DFT results

monoclinic CrPd3Te8 (C2/m); r²SCAN+rVV10; Bader partial charge averaged over Pd sites -0.15 e; Bader partial charge averaged over Cr sites 0.94 e; Bader partial charge averaged over Te sites -0.06 e
NaLiFeCl4 (Imma); r²SCAN+U; magnetic moment per atom 0.0 μB per atom
rhombohedral TaLaCa2O6 (R-3); DFT-r2SCAN; spin-orbit-corrected cohesive energy E_coh 6.61 eV/atom
orthorhombic Al5PtPdBa (Imm2); DFT-r2SCAN; CIELAB lightness L* 77; redness (a*) 5; CIELAB b* 1; chroma C* 5